DFT results

Task: estimate the LDA result for a neutral S-site vacancy (V_S) (next to 1 Sn and 2 Zr) in MoZr₂SnS₈ in C2/m (vs. pure elements, 24 atoms/cell) (remark: doubtful: it includes the strain energy of another functional's geometry).
Answer: formation energy E_f 2.26 eV